According to r²SCAN+rVV10//rev-vdW-DF2, the reaction RhCp(CO)2* + H* → Rh(CO)2* + CpH* on Rh(111) precovered with 5.1 H per nm² (1.57 nm² cell) (remark: the same calculation in rev-vdW-DF2 missed its lab check on clean surfaces' barriers; the clean surface's value is doubtful; only an estimate, as no saddle converged; the slab's lower magnetic state isn't used; the clean surface's cell may differ in width) has a transition-state destabilization relative to the clean surface, both energies referenced to the gas (positive = less stable) of 1.35 eV.

At the r²SCAN+rVV10//rev-vdW-DF2 level, the reaction MoCl* → Mo* + Cl* on Mo(321) precovered with 7.2 Cl per nm² (1.11 nm² cell) (remark: the same calculation in rev-vdW-DF2 missed its lab check on clean surfaces' barriers; the barrier may be far too high, as the path may not begin at the reactant's lowest pose; the saddle has no imaginary mode on a rigid slab; the layer rearranges into a higher form than its reference, and a lower one may exist) shows a transition-state destabilization relative to the clean surface, both energies referenced to the gas (positive = less stable) of 2.55 eV.

At the r²SCAN+rVV10//rev-vdW-DF2 level, the reaction Ru(C6H6)(chd)* → Ru(C6H6)* + chd* on Ru(0001) precovered with 1.3 chd per nm² (1.59 nm² cell, chd: 1,3-cyclohexadiene) (remark: the same calculation in rev-vdW-DF2 missed its lab check on clean surfaces' barriers; the search may have missed a lower arrangement of the layer; the clean surface's value is doubtful; only an estimate, as no saddle converged; it binds differently on the clean surface) shows a transition-state destabilization relative to the clean surface, both energies referenced to the gas (positive = less stable) of 2.76 eV.

According to RPBE//rev-vdW-DF2, the reaction Ir(MeCp)(chd)* → Ir(chd)* + (MeCp)* on Ir(111) precovered with 5.0 O per nm² (1.61 nm² cell, chd: 1,3-cyclohexadiene) (remark: the barrier may be too high, as the path starts above the reactants' lowest state; the clean surface's value is doubtful; DFT didn't follow the whole path; it binds differently on the clean surface) has a transition-state destabilization relative to the clean surface, both energies referenced to the gas (positive = less stable) of -0.15 eV.

According to rev-vdW-DF2, the reaction NH* + O* → OH* + N* on Si-terminated CoSi2(111) precovered with 5.4 SiCl per nm² (surface cell area 1.12 nm²) (remark: this method missed its lab check on clean surfaces' barriers; only an estimate, as no saddle converged; the top lies below the separated reactants or products) has a transition-state destabilization relative to the clean surface, both energies referenced to the gas (positive = less stable) of -0.10 eV.

At the r²SCAN+rVV10//rev-vdW-DF2 level, the reaction MoF* → Mo* + F* on Si-terminated tetragonal MoSi2(112) precovered with 12.1 F per nm² (surface cell area 1.24 nm²) (remark: the same calculation in rev-vdW-DF2 missed its lab check on clean surfaces' barriers; the barrier may be too high, as the path starts above the reactants' lowest state; the surface itself rearranges; the layer rearranges into a higher form than its reference, and a lower one may exist; may include a further rebuilding of the surface) shows a transition-state destabilization relative to the clean surface, both energies referenced to the gas (positive = less stable) of 2.44 eV.

According to optB88-vdW//rev-vdW-DF2, Ni(CO)₄(ads) → Ni(CO)₃(ads) + CO(ads) on NiAl(110) (Al/Ni termination, Al precoverage 12.8 nm⁻²) (surface cell area 0.94 nm²) (remark: the same calculation in rev-vdW-DF2 missed its lab check on clean surfaces' barriers; the saddle has no imaginary mode on a rigid slab; the surface itself rearranges; it binds differently on the clean surface) has a transition-state destabilization relative to the clean surface, both energies referenced to the gas (positive = less stable) of -0.09 eV.